Within r2SCAN+rVV10, BaIrGa [P4/nmm, #129] is found to have a volume-normalised absorption cross-section of a small spherical particle in water over 400–700 nm of 17 μm²/μm³ and a volume-normalised absorption cross-section of a small spherical particle in water over 700–1350 nm of 4.4 μm²/μm³.
Within r2SCAN, La₅Mg₄Al₄ [I4/m, #87] is found to have a first-neighbor distance r(Mg–Al) of 2.86 Å and a first-neighbor distance r(La–Al) of 3.29 Å.
MgCr₂F₁₂ [P1̄, #2] was studied in r2SCAN+U+rVV10, where its Mg-site Vzz equals -0.48 ×10²¹ V/m², its quadrupole asymmetry parameter for magnesium equals 0.90, its Mg quadrupolar coupling constant CQ (absolute value) equals 2.33 MHz, its highest zero-field quadrupole resonance frequency of the Mg nuclei equals 0.627 MHz, its Cr-site Vzz equals 10.7 ×10²¹ V/m² and its quadrupole asymmetry parameter for chromium equals 0.45.
Within r2SCAN, La₆SnBi [P4/mmm, #123] is found to have a hyperbolic bandwidth of 0.00 eV and an average interband ε₂ between 800 and 2500 nm of 42.
Within r2SCAN+rVV10, YMgBi₂ [P4/nmm, #129] is found to have a 4d-projected local density of states at the Fermi level per eV per yttrium atom of 0.51, a 6s-projected local density of states at the Fermi level per eV per bismuth atom of 0.021 and a 6p-projected local density of states at the Fermi level per eV per bismuth atom of 0.17.
Cs₄Rb₂BiSb [P6̄m2, #187] was studied in r2SCAN+rVV10, where its average Bader volume per Cs atom equals 46.2 Å³, its average Bader volume per Rb atom equals 35.2 Å³, its average Bader volume per Bi atom equals 77.4 Å³ and its average Bader volume per Sb atom equals 75.2 Å³.
Within r2SCAN shifted to the HSE06 gap, Cs₂CdZn₂O₄ [C2/m, #12] is found to have a direct absorption onset at α = 1 μm⁻¹ of 3.33 eV, a calculated energy difference ΔE (absorption onset minus band gap) of 0.53 eV, a direct absorption onset at α = 10 μm⁻¹ of 4.17 eV, an α_dir(589 nm) of 0.00 per μm and an ideal PCE at 0.5 μm absorber thickness (direct transitions only) of 2.1 %.
WMoNiP3 [C2/m] was studied in r2SCAN, where its optical reflectivity R at 450 nm equals 48 %, its optical reflectivity R at 550 nm equals 52 %, its optical reflectivity R at 633 nm equals 52 % and its optical reflectivity R at 650 nm equals 52 %.